Task: estimate the PBE result for Pt2TiLa [Fm-3m] (remark: not the ground state).
Answer: average DOS within approximately ±0.2 eV of the Fermi level 1.336 states/eV per atom, mean Fermi speed 2.999 10⁵ m/s and spin polarization P close to the Fermi level 50.77 %

Q: What does r2SCAN give for Nb2CN [C2/m]?
A: The average DOS within approximately ±0.2 eV of the Fermi level is 0.334 states/eV per atom.

Q: What does revPBE give for Zr5C2N3 [R-3m] (ε_biax = -2.25% in the (0001) plane)?
A: The average DOS within approximately ±0.2 eV of the Fermi level is 0.261 states/eV per atom.

Q: What does PW91 give for Cr3VSi4 [R3] (ε_biax = +1.6% in the (0001) plane)?
A: The average DOS within approximately ±0.2 eV of the Fermi level is 0.971 states/eV per atom, the ΔE vs. the undeformed cell is 6.784 meV/atom and the average in-plane normal stress (+ tensile, − compressive) is 5.556 GPa.

Task: estimate the RPBE result for Fe2Y [Fd-3m] (in the ZrFe2 lattice).
Answer: average DOS within approximately ±0.2 eV of the Fermi level 0.780 states/eV per atom, spin polarization P close to the Fermi level 1.39 % and maximum local spin moment 1.554 μ_B
When unstrained Fe2Y (MgCu2 type, Fd-3m) is measured, the ordered moment is 1.77 μB (for Fe).

Task: estimate the rSCAN result for Li2AuAgSn2 [P-6m2] (+2% biaxial strain in the (0001) plane, other dimensions held).
Answer: average DOS within approximately ±0.2 eV of the Fermi level 0.264 states/eV per atom

Q: What does PBEsol give for Ni2CoFe [R-3m]?
A: The average DOS within approximately ±0.2 eV of the Fermi level is 1.058 states/eV per atom, the mean Fermi speed is 3.036 10⁵ m/s, the spin polarization P close to the Fermi level is -63.14 %, the maximum local spin moment is 2.369 μ_B, the ħω_p (directional average) is 6.172 eV and the intraband plasma frequency ωp (E ∥ ab) is 6.535 eV.

Q: What does rSCAN give for MnP-type NiSi (+2.4% biaxial (001) strain at constant perpendicular cell length)?
A: The average DOS within approximately ±0.2 eV of the Fermi level is 0.244 states/eV per atom.

Task: estimate the PBE result for HfTiCrN3 [I4mm].
Answer: average DOS within approximately ±0.2 eV of the Fermi level 0.353 states/eV per atom, spin polarization P close to the Fermi level -11.74 % and maximum local spin moment 2.073 μ_B

Task: estimate the LDA result for Cd2PF [R-3m].
Answer: average DOS within approximately ±0.2 eV of the Fermi level 0.207 states/eV per atom and mean Fermi speed 4.793 10⁵ m/s

Task: estimate the PBE+D3(BJ)+SOC result for Au3Li [I4/mmm] (ε_biax = +2.25% in the (001) plane).
Answer: average DOS within approximately ±0.2 eV of the Fermi level 0.276 states/eV per atom and mean Fermi speed 9.662 10⁵ m/s

Q: What does r2SCAN give for ordered Hf0.5Zr0.5N [P-6m2] (uniaxial strain ε = +1.6% along [1-100])?
A: The average DOS within approximately ±0.2 eV of the Fermi level is 0.243 states/eV per atom.

Task: estimate the LAK result for SrPb3 [Pm-3m] (remark: doubtful).
Answer: average DOS within approximately ±0.2 eV of the Fermi level 0.484 states/eV per atom and mean Fermi speed 4.749 10⁵ m/s

Task: estimate the PBEsol result for NiRuMo6 [Pm-3] (uniaxial strain ε = -1.5% along [001]).
Answer: average DOS within approximately ±0.2 eV of the Fermi level 1.268 states/eV per atom, ΔE vs. the undeformed cell 4.573 meV/atom and uniaxial stress (tension positive) -6.619 GPa

Task: estimate the revPBE result for a free-standing 2D crystal of VOBr.
Answer: average DOS within approximately ±0.2 eV of the Fermi level 0.834 states/eV per atom, spin polarization P close to the Fermi level 100 %, average in-plane Young's modulus of the sheet 76.65 N/m and maximum local spin moment 1.960 μ_B

Task: estimate the PBE result for rock-salt WN.
Answer: average DOS within approximately ±0.2 eV of the Fermi level 0.654 states/eV per atom and mean Fermi speed 8.170 10⁵ m/s